LDA predicts that a neutral Al-on-Y antisite (next to 16 Al) in Y2CuAl7 in P4mm (30-atom cell) has a density of states within about 0.4 eV of the Fermi level of 0.362 states/eV per atom. PBEsol predicts that Sn incorporated on the Al sublattice in Al1 Mg6 Zn1 in P6̄m2, no. 187 (on 1 of 6 sublattice sites) has a density of states within about 0.4 eV of the Fermi level of 0.386 states/eV per atom. rev-vdW-DF2 predicts that S5 Ta1 Te1 Zr2 in Cm, no. 8 has a density of states within about 0.4 eV of the Fermi level of 0.408 states/eV per atom. HSE06 predicts that Al7 Ta1 in Fm3̄m, no. 225 has a density of states within about 0.4 eV of the Fermi level of 0.522 states/eV per atom. PBEsol gives Na incorporated on the Ba sublattice in cubic perovskite BaMoO₃ in Pm3̄m, no. 221 (x_Na = 12.5%) a density of states within about 0.4 eV of the Fermi level of 0.349 states/eV per atom. r2SCAN predicts that a neutral Cu vacancy (site 1 of 3) in ZrCu7Al5 in C2 (26-atom cell) has a density of states within about 0.4 eV of the Fermi level of 0.315 states/eV per atom. PBEsol gives B substituting for C in ScMnFe2C in P4/mmm (1 in 8) a density of states within about 0.4 eV of the Fermi level of 0.997 states/eV per atom, a net spin moment of the cell of 0.000 μB and a largest spin moment on one atom of 1.534 μB. PBEsol gives a neutral O self-interstitial in Co1 O3 Pd1 in R3̄, no. 148 (40-atom host supercell) a density of states within about 0.4 eV of the Fermi level of 0.636 states/eV per atom. WC predicts that ordered Mg₁.₅Zn₁.₅La in R3m, no. 160 has a density of states within about 0.4 eV of the Fermi level of 0.466 states/eV per atom. r²SCAN+SOC predicts that a neutral Pd vacancy (next to 6 Au, 2 In and 4 Pd) in Pd6Au5In in Immm (36-atom cell) has a density of states within about 0.4 eV of the Fermi level of 0.440 states/eV per atom. rev-vdW-DF2 gives Al incorporated on the Cu sublattice in Ca2 Cu1 O3 in Immm, no. 71 (on 1 of 5 sublattice sites) a density of states within about 0.4 eV of the Fermi level of 0.153 states/eV per atom. HSE06 gives Tl incorporated on the In sublattice (10-fold site) in In11 Sr3 in C2/m, no. 12 (on 1 of 22 sublattice sites) a density of states within about 0.4 eV of the Fermi level of 0.342 states/eV per atom. PBEsol gives Hf incorporated on the La sublattice in Cu1 Ir2 La2 in C2/m, no. 12 (on 1 of 12 sublattice sites) (remark: doubtful: it relaxed to a cell whose proportions differ from the given one's by over 8%) a density of states within about 0.4 eV of the Fermi level of 0.638 states/eV per atom. LDA predicts that neutral O in an interstitial position in V2 W1 in I4/mmm, no. 139 (27-atom host supercell) has a density of states within about 0.4 eV of the Fermi level of 0.942 states/eV per atom. HSE06 gives a neutral Rh-on-Sn antisite (7-fold site) in Rh3Sn7 in Im-3m (40-atom cell) a density of states within about 0.4 eV of the Fermi level of 0.302 states/eV per atom. r2SCAN gives Co incorporated on the Ru sublattice (site 2 of 3) in Mn3 Ru3 V2 in R3m, no. 160 (on 1 of 12 sublattice sites) (remark: doubtful) a density of states within about 0.4 eV of the Fermi level of 0.659 states/eV per atom, a spin polarisation near the Fermi level of 31.81 %, a net spin moment of the cell of 28.73 μB and a largest spin moment on one atom of 3.785 μB. PBEsol gives neutral N in an interstitial position in ordered W₀.₈₇₅Mo₀.₁₂₅ in R3̄m, no. 166 (32-atom host supercell) a density of states within about 0.4 eV of the Fermi level of 0.545 states/eV per atom. rSCAN predicts that Al1 Pt7 in Fm3̄m, no. 225 has a density of states within about 0.4 eV of the Fermi level of 0.946 states/eV per atom. r²SCAN+SOC predicts that Ge substituting for As in Cu5SnAs in P4/mmm (1 in 4) has a density of states within about 0.4 eV of the Fermi level of 0.275 states/eV per atom. vdW-DF-cx predicts that a neutral Mo-on-vanadium antisite defect (next to 8 Mo and 6 V) in Mo2 Pd1 V3 in P4/mmm, no. 123 (24-atom host supercell) has a density of states within about 0.4 eV of the Fermi level of 1.040 states/eV per atom. PBEsol predicts that a neutral Ca-site vacancy in Ca1 Ni4 Sb2 in P4₂/mnm, no. 136 (28-atom host supercell) has a density of states within about 0.4 eV of the Fermi level of 0.834 states/eV per atom. PBEsol predicts that a neutral V-on-Se antisite in V5Se2S2 in C2/m (27-atom cell) has a density of states within about 0.4 eV of the Fermi level of 0.703 states/eV per atom. PBEsol predicts that a neutral Te-site vacancy (5-fold site) in Pd2 Se3 Sn1 Te3 in Cm, no. 8 (27-atom host supercell) has a density of states within about 0.4 eV of the Fermi level of 0.485 states/eV per atom. PBEsol predicts that Al incorporated on the B sublattice in B1 Co2 Hf1 Ru1 in P2/m, no. 10 (on 1 of 6 sublattice sites) (remark: doubtful: the average over energy may be far from the value at the Fermi level itself, and can even change the other way) has a density of states within about 0.4 eV of the Fermi level of 0.538 states/eV per atom and a spin polarisation near the Fermi level of -27.06 %. PBEsol predicts that a neutral Ta-on-Fe antisite defect in B1 Fe6 Ta2 in Fm3̄m, no. 225 (36-atom host supercell) has a density of states within about 0.4 eV of the Fermi level of 1.075 states/eV per atom and a largest spin moment on one atom of 0.000 μB. r2SCAN gives a neutral C-on-N antisite (site 2 of 6) in Hf6ZrCN6 in R3m (56-atom cell) a density of states within about 0.4 eV of the Fermi level of 0.267 states/eV per atom. BEEF-vdW predicts that a neutral Si-on-Cu antisite defect (site 1 of 3) in Cu3 Ni1 Si2 Sr2 in P3m1, no. 156 (32-atom host supercell) has a density of states within about 0.4 eV of the Fermi level of 0.419 states/eV per atom. r2SCAN predicts that Zr6GeSb2 in P31m has a density of states within about 0.4 eV of the Fermi level of 0.550 states/eV per atom. AM05 gives Cu1 Sb5 Ti10 in C2, no. 5 a density of states within about 0.4 eV of the Fermi level of 0.984 states/eV per atom. HSE06 predicts that C incorporated on the N sublattice in N1 Rh1 Ti2 in R3̄m, no. 166 (on 1 of 7 sublattice sites) has a density of states within about 0.4 eV of the Fermi level of 0.509 states/eV per atom. r2SCAN predicts that ordered Ba₀.₅Ca₀.₅ in R3̄m, no. 166 has a density of states within about 0.4 eV of the Fermi level of 1.401 states/eV per atom. optB88-vdW gives TiNbRuAl5 in P4/mmm a density of states within about 0.4 eV of the Fermi level of 0.666 states/eV per atom.